Task: estimate the r2SCAN meta-GGA result for MgBe2O3 (Cmc21).
Answer: density 3.06 g cm⁻³, energy above the convex hull of competing phases 56 meV/atom and E_coh per atom 5.89 eV atom⁻¹

Task: estimate the r2SCAN meta-GGA result for NdCu2Ga2 (I4/mmm).
Answer: density 7.70 g cm⁻³, energy above the convex hull of competing phases 6 meV/atom and density of states at the Fermi energy 0.48 per eV per atom

Task: estimate the r2SCAN meta-GGA result for CoCuAl3 (Cmcm, No. 63).
Answer: density 4.84 g cm⁻³, E_coh per atom 4.20 eV atom⁻¹ and density of states at the Fermi energy 0.37 per eV per atom

Task: estimate the r2SCAN meta-GGA result for zinc blende ZnPo.
Answer: density 7.20 g cm⁻³, energy above the convex hull of competing phases -304 meV/atom and E_coh per atom 2.14 eV atom⁻¹
When it is measured, the density is 7.2 g/cm³ (sphalerite).

Task: estimate the r2SCAN meta-GGA result for Mg4P6N12Te (R3m, No. 160).
Answer: density 3.19 g cm⁻³, energy above the convex hull of competing phases 37 meV/atom and E_coh per atom 4.70 eV atom⁻¹

Task: estimate the r2SCAN meta-GGA result for CaBi3O7 (Pnma, No. 62).
Answer: density 7.60 g cm⁻³, energy above the convex hull of competing phases 112 meV/atom, E_coh per atom 4.04 eV atom⁻¹ and density of states at the Fermi energy 0.26 per eV per atom

Task: estimate the r2SCAN meta-GGA result for TiVH3 (R3m, No. 160).
Answer: density 4.34 g cm⁻³, energy above the convex hull of competing phases 82 meV/atom, E_coh per atom 3.63 eV atom⁻¹ and density of states at the Fermi energy 0.22 per eV per atom

Task: estimate the r2SCAN meta-GGA result for DyCuAl (P-62m, No. 189).
Answer: density 7.45 g cm⁻³, energy above the convex hull of competing phases -50 meV/atom and density of states at the Fermi energy 0.59 per eV per atom

Q: What does r2SCAN+rVV10 give for Na2ThAs2 (P-3m1, No. 164)?
A: The density is 5.45 g cm⁻³, the energy above the convex hull of competing phases is -12 meV/atom and the E_coh per atom is 3.98 eV atom⁻¹.

Task: estimate the r2SCAN meta-GGA result for tantalum monophosphide (TaP) (I41md, No. 109).
Answer: density 11.19 g cm⁻³, energy above the convex hull of competing phases -189 meV/atom, E_coh per atom 6.70 eV atom⁻¹ and density of states at the Fermi energy 0.04 per eV per atom
Experimentally, it has a density of 10.9 g/cm³ (NbAs type).

Task: estimate the r2SCAN meta-GGA result for nickel(IV) oxide (NiO2) (Pnnm, No. 58).
Answer: density 5.89 g cm⁻³ and E_coh per atom 4.23 eV atom⁻¹

Q: What does r2SCAN meta-GGA give for WRe (P4/nmm)?
A: The density is 19.97 g cm⁻³, the energy above the convex hull of competing phases is 104 meV/atom, the E_coh per atom is 7.66 eV atom⁻¹ and the density of states at the Fermi energy is 0.74 per eV per atom.